NaPrTe2 (Fd-3m)
functional: r²SCAN+rVV10
electron effective mass m*: 0.42 m₀